Within DFT (r2SCAN), Al₄Bi₂NP (space group No. 6) is found to have a density of electronic states g(E) within roughly 0.2 eV on either side of the Fermi level of 0.192 states/eV per atom.
Al₄InP₂Sb₃ (space group No. 160) was studied in PET-OMat-S (machine-learned potential), where its lowest optical-branch frequency at the BZ center (negative for an imaginary mode) equals 31.10 1/cm, its average κL at 300 K equals 8.046 W/m-K, its lattice thermal conductivity perpendicular to the c axis at 300 K equals 10.78 W/m-K, its lattice thermal conductivity κL along c at 300 K equals 2.571 W/m-K and its orientation-averaged phonon thermal conductivity at 300 K for isotopically pure material equals 8.107 W/m-K.
Within r2SCAN+D3(BJ), AgCuGa2O4 (space group P-6m2) is found to have a V/N of 11.5 Å³/atom.
Within DFT-LDA, Bi₂STe₂ (space group No. 12) is found to have a frequency of the highest optical mode at Γ in the computed cell of 196.4 1/cm.
CaLa2In (space group P4/mmm) was studied in DFT (r2SCAN), where its V/N equals 34.4 Å³/atom.
Within PET-OMat-S (machine-learned potential), InIr₂Mg (space group No. 123) is found to have an elastic stiffness c44 of 102.4 GPa, an isotropic Poisson ratio (VRH) of 0.288, a polycrystalline P-wave velocity of 4.539 km s⁻¹, a shear sound speed (polycrystalline) of 2.475 km s⁻¹ and a θD^el of 324.9 K.
Pd2PtSn (space group P4/mmm) was studied in DFT (PBEsol), where its V/N equals 15.8 Å³/atom.
Measurements on unstrained BiFeO3 (R3c) find a highest zone-centre phonon of 598.84 cm⁻¹ (E mode, highest Raman-active mode). rhombohedral BiFeO₃ (-2% biaxial strain in the (10-10) plane) was studied in DFT (r2SCAN) (remark: without LO-TO splitting), where its highest-frequency Γ mode without LO–TO splitting equals 641 1/cm.
Mo₃Nb₄Pt (space group No. 47) was studied in HSEsol, where its density of electronic states g(E) within roughly 0.2 eV on either side of the Fermi level equals 0.467 states/eV per atom.
Within DFT (PBEsol), CuInS2 (space group R3m) is found to have a relative energy vs. the I4̄2d polymorph of 64.36 meV atom⁻¹.
MgTaN2 (space group R-3m) was studied in DFT (r2SCAN), where its lowest optical-branch frequency at the BZ center (negative for an imaginary mode) equals 210.9 1/cm.
CaCl₆Cs₂Sr (space group No. 225) was studied in DFT (PBEsol), where its bulk modulus equals 25 GPa.
AgCoRu (space group No. 107) was studied in RPA@PBEsol (remark: doubtful: it includes the strain energy of another functional's geometry), where its ΔEf equals 0.41 eV atom⁻¹.
Within AM05, Na3Ba3P2Sb (space group P-62m) is found to have a V/N of 29.8 Å³/atom.
Co₅NiTi (space group No. 123) was studied in EAM (force field) (remark: doubtful: it relaxed to a cell whose proportions differ from the given one's by over 8%), where its Voigt–Reuss–Hill shear modulus equals 46.39 GPa, its Young's modulus E in the Hill approximation equals 125.3 GPa, its elastic stiffness c11 equals 182.4 GPa, its elastic stiffness c12 equals 124.2 GPa, its elastic stiffness c13 equals 126.4 GPa and its elastic stiffness c33 equals 147.5 GPa.
Within MS0, As₂Ga₂In₂PSb (space group No. 6) is found to have a V/N of 26.5 Å³/atom.
Within DFT (PBEsol), TlGeP (space group P3m1) is found to have a V/N of 25.7 Å³/atom.
BaInPdSi₂ (space group No. 107) was studied in DFT (r2SCAN), where its ρλ figure of merit for c-axis transport equals 19.81 10⁻¹⁶ Ω m².
Within DFT (r2SCAN), GePbSe₂ (space group No. 129) is found to have a calculated density of 6.754 g/cm³, a ⟨dNN⟩ of 2.759 Å, a length of lattice vector a of 4.218 Å, a c lattice constant of 12.10 Å and an average nearest-neighbor distance at the 6-coordinate Ge site of 2.959 Å.
Al₂GaInSb₄ (space group No. 115) (at 2 GPa) was studied in DFT (r2SCAN), where its length of lattice vector a equals 4.377 Å, its c lattice constant equals 12.38 Å, its calculated density equals 5.082 g/cm³, its ⟨dNN⟩ equals 2.663 Å, its minimum first-shell distance around Ga equals 2.648 Å and its maximum distance from Ga to its first-shell neighbors equals 2.648 Å.
Within hybrid DFT (HSE06), CuGa₂LaZn (space group No. 119) is found to have a V/N of 19.3 Å³/atom.
AlClO (space group No. 59) was studied in r2SCAN+D3(BJ), where its theoretical smallest direct gap equals 7.032 eV.
AlCu₂Rh (space group No. 123) was studied in MACE-MPA-0 (machine-learned potential), where its V/N equals 12.9 Å³/atom.
β-InSe (+1% uniaxial strain along [11-20], other dimensions held) was studied in DFT-LDA, where its E_strained − E_unstrained equals 0.616 meV atom⁻¹ and its σ (uniaxial, tension positive) equals 0.690 GPa.
Within SOGGA11, Bi₂Se₅ (space group No. 12) is found to have a density of electronic states g(E) within roughly 0.2 eV on either side of the Fermi level of 0.095 states/eV per atom.
RuRhCdSn (space group F-43m) was studied in HISS, where its V/N equals 15.9 Å³/atom.
NbMoSe2Te2 (space group P3m1) was studied in PBEsol+DMFT, where its highest long-lived on-site d-electron moment in the paramagnetic (PM) phase equals 0.280 μB, its max. d-shell μ_inst equals 1.788 μB and its quasiparticle mass renormalisation equals 1.176.
Within SevenNet-0 (machine-learned potential), Ba₂FInO₃ (space group No. 129) is found to have a ΔEf of -2.55 eV atom⁻¹.
Within DFT (r2SCAN), C₄Nb₂VW (space group No. 25) is found to have a density of electronic states g(E) within roughly 0.2 eV on either side of the Fermi level of 0.718 states/eV per atom.
F₈SiSr₂ (space group No. 12) (+3% uniaxial strain along [001], other dimensions held) was studied in DFT (r2SCAN), where its theoretical smallest direct gap equals 7.439 eV.
Bi₂HgInP₂ (space group No. 6) (on the lattice of InHgBi2As2) was studied in DFT (r2SCAN), where its lowest optical-branch frequency at the BZ center (negative for an imaginary mode) equals 33.18 1/cm.
In₂O₄Sr (space group No. 62) (-2% biaxial strain in the (010) plane) was studied in DFT (r2SCAN) (remark: without LO-TO splitting), where its highest-frequency Γ mode without LO–TO splitting equals 625 1/cm.